DFT results

According to HSE06, LuGe₂TaO₈ (I4̄, #82) (remark: doubtful) has a hole conductivity effective mass (directional harmonic mean) of 1.400 m_0.

According to PBEsol, Rb₂YScSeS₃ (Pm, #6) has a hole conductivity effective mass (directional harmonic mean) of 0.476 m_0, a Hill-averaged shear modulus GH of 28.81 GPa, a Young's modulus E in the Hill approximation of 71.65 GPa, a frequency of the highest optical mode at Γ in the computed cell of 286.2 cm^-1, an energy relative to the composition-weighted average of Rb₂YScSe₄ and Rb₂YScS₄ in their P2/m forms of 1.386 meV atom⁻¹ and a ν_VRH of 0.244.